Simulation summary

[r2SCAN] NaGdGe38Se8S32 (P-1, No. 2): formation enthalpy = -0.24 eV atom⁻¹
[r2SCAN+rVV10] Ca4PdO5 (I4/m), no spin: ρ_calc = 4.41 g/cm³, cohesive energy of the solid = 5.39 eV atom⁻¹, Fermi-level density of states = 0.973 per eV per atom